Calculated properties

Formula & Case & Theory & Remark & Result \\
\hline
anatase TiO2 with 1 Sb for Ti and 1 N for O in 16 formula units & lowest arrangement found, stress-free, space group Pm, the ideal anatase cell's axes a ≤ b & r2SCAN+rVV10 & not checked against measurements; includes local shifts around the defects & mean polar off-centring of titanium along the a axis 0.000 Å; average Ti polar off-centering along b 0.000 Å; average c-axis polar displacement of titanium atoms 0.009 Å; ionic polarization calculated from formal charges 1.4 μC cm⁻² \\
perovskite cell of 8 BaTiO$_3$ units with co-substitution of 1 Ba by Bi and 1 Ti by Sc & one quasi-random cell, stress-free, space group R3m, pseudocubic axes a ≤ b ≤ c & PBEsol & not checked against measurements; includes local shifts around the defects & mean polar off-centring of titanium along the a axis 0.110 Å; average Ti polar off-centering along b 0.110 Å; average c-axis polar displacement of titanium atoms 0.110 Å \\
RP-phase Sr$_4$Ti$_3$O$_{10}$ co-doped with 1 La and 1 Na at the Sr site per 2 f.u. & lowest arrangement found, stress-free, space group P1, the ideal Ruddlesden-Popper cell's axes a ≤ b & r2SCAN+rVV10 & not checked against measurements; the Ruddlesden-Popper cell can't hold tilts that may lower it; includes local shifts around the defects & mean polar off-centring of titanium along the a axis 0.014 Å; average Ti polar off-centering along b 0.002 Å; average c-axis polar displacement of titanium atoms 0.027 Å \\
perovskite-type BaTiO$_3$ in which lead replaces 4 of the barium atoms in 8 formula units & one quasi-random cell, stress-free, space group P42mc, pseudocubic axes a ≤ b ≤ c & PBEsol & not checked against measurements; includes local shifts around the defects & mean polar off-centring of titanium along the a axis 0.000 Å; average Ti polar off-centering along b 0.000 Å; average c-axis polar displacement of titanium atoms 0.243 Å \\
perovskite CaTiO$_3$ supercell of 8 formula units with 1 Ca replaced by La and another 1 by Na & lowest arrangement found, stress-free, space group Pm, pseudocubic axes a ≤ b ≤ c & PBEsol & not checked against measurements; the perovskite cell's tilts and polarity may come from its cation order; includes local shifts around the defects & mean polar off-centring of titanium along the a axis 0.000 Å; average Ti polar off-centering along b 0.001 Å; average c-axis polar displacement of titanium atoms 0.085 Å \\
anatase TiO2 with 4 P for Ti and 1 Ti vacancy in 12 formula units & lowest arrangement found, stress-free, space group P1, the ideal anatase cell's axes a ≤ b & LDA & not checked against measurements; the anatase cell is partly reconstructed; includes local shifts around the defects & mean polar off-centring of titanium along the a axis 0.005 Å; average Ti polar off-centering along b 0.082 Å; average c-axis polar displacement of titanium atoms 0.022 Å; ionic polarization calculated from formal charges 15.0 μC cm⁻² \\
rutile-type TiO$_2$ with 1 Be and 2 Sb substituted on the Ti sublattice per 16-formula-unit cell & lowest arrangement found, stress-free, space group P1, the ideal rutile cell's axes a ≤ b & LDA & not checked against measurements; the rutile cell is partly reconstructed; the rutile cell can't hold a distortion that may lower it; undoped rutile TiO2 comes out much too soft; includes local shifts around the defects & mean polar off-centring of titanium along the a axis 0.027 Å; average Ti polar off-centering along b 0.008 Å; average c-axis polar displacement of titanium atoms 0.017 Å \\